Computed values

1. PbTe in Fm-3m, cubic, (1 1 0) face, 9.0 Å thick: HSE VBM depth below vacuum 5.0 eV [lab value: PbTe (Fm-3m): ionisation energy 5 eV (sum of gap and electron affinity)]
2. TiMoN2 in P6_3/mmc, hexagonal, (11-20) face, 4.3 Å thick: r²SCAN vacuum work function 3.6 eV